First-principles data

At the r²SCAN level, the (11-20) surface of Cd4S3Te (R-3m) (9.7 Å film) shows a work function of 5.0 eV.
According to GGA-PBE, a (100)-oriented film of WP (around 9 angstroms thick, outermost phosphorus swapped out for carbon) has a work function of 5.0 eV.
At the GGA-PBE level, a (11-20) slab of Y2CH2 (P-3m1) (5.4 Å thick film) (remark: doubtful) shows a work function of 2.6 eV.
At the PW91 level, the (101) surface of CoNiSi4 (P4/mmm) (6.2 Å film) shows a work function of 4.9 eV.
According to GGA-PBEsol, a (110) slab of MgHgS2 (P4/mmm) (16.3 Å thick film) has a work function of 4.9 eV.
According to vdW-DF-C09, a (110) slab of NbP (I41md) (4.7 Å thick film) has a work function of 4.7 eV.
At the r²SCAN level, a (010) slab of GdY5 (Amm2) (3.6 Å thick film) shows a work function of 2.8 eV.
As measured, HfN (Fm-3m) has a work function of 3.7 eV. At the DFT-LDA level, a (11-20) slab of HfN (P63/mmc) (9.4 Å thick film) shows a work function of 4.2 eV.
At the optB88-vdW level, a nanosheet of 1T-TiSe2 (4 monolayers) shows a work function of 5.7 eV.
According to GGA-PBEsol, a (010) slab of Nb3CN2 (Immm) (4.4 Å thick film) has a work function of 3.3 eV.
According to r²SCAN, a (100) slab of Li2Mg (Cmcm) (7.3 Å thick film) has a work function of 3.3 eV.
At the DFT-LDA level, a (100) slab of SrPdZnSi2 (I-4m2) (6.4 Å thick film) shows a work function of 4.1 eV.
According to GGA-PBEsol, a (010) slab of Ta2Nb2CN3 (C2/m) (4.5 Å thick film) has a work function of 4.1 eV.
According to BLYP, the (11-20) surface of CoCuSi4 (R-3m) (7.7 Å film) has a work function of 4.1 eV.
According to r²SCAN, a (100) slab of Pd2InAs (Pmn21) (3.5 Å thick film) has a work function of 4.4 eV.
According to DFT-LDA, a boron substitutional in a sheet of C (1 of 54 replaced) has a work function of 5.2 eV.
According to DFT-LDA, a (110) slab of YScN2 (P4/mmm) (9.4 Å thick film) has a work function of 3.5 eV.
At the GGA-PBE level, a (001)-oriented film of Pt (around 10 angstroms thick, outermost platinum swapped out for nickel) shows a work function of 4.6 eV.
At the r²SCAN level, a (11-20) slab of MoSiC2 (P3m1) (4.7 Å thick film) shows a work function of 4.6 eV.
At the GGA-PBE level, a (001) slab of RhGe (Pnma) (6.5 Å thick film) shows a work function of 4.6 eV.
At the GGA-PBE level, the (10-10) surface of AuCuSb2 (P-3m1) (7.5 Å film) shows a work function of 4.2 eV.
According to GGA-PBE, a (10-10) slab of RuIr (P-3m1) (9.4 Å thick film) has a work function of 5.0 eV.
At the GGA-PBEsol level, a (100) slab of In3NAs2 (I-4m2) (8.1 Å thick film) (remark: doubtful) shows a work function of 4.7 eV.
According to GGA-PBEsol, a (010) slab of ZrTiSi2 (Pmc21) (10.3 Å thick film) has a work function of 3.8 eV.
According to r²SCAN, a (010) slab of BaN2 (C2/c) (8.7 Å thick film) has a work function of 1.6 eV.
At the GGA-PBEsol level, a (11-20) slab of PbGeCSi (P3m1) (5.7 Å thick film) shows a work function of 4.8 eV.
According to r²SCAN, a (10-10)-oriented film of PdAuSn2 (around 15 angstroms thick, outermost tin swapped out for antimony) has a work function of 4.8 eV.
According to GGA-PBEsol, a (001) slab of FeB-type YNi (5.5 Å thick film) has a work function of 3.0 eV.
According to GGA-PBE, a (100) film of TiPt (about 9 Å thick, with Ni for the outermost Pt) has a work function of 4.0 eV.
At the GGA-PBEsol level, a (111) film of Cu3Ni (about 8 Å thick, with Ag for the outermost Cu) shows a work function of 4.9 eV.
At the GGA-PBE level, a (10-10) slab of TaCu (R-3m) (6.4 Å thick film) shows a work function of 4.6 eV.
According to DFT-LDA, a (11-20) slab of NiPd (R-3m) (5.3 Å thick film) has a work function of 5.1 eV.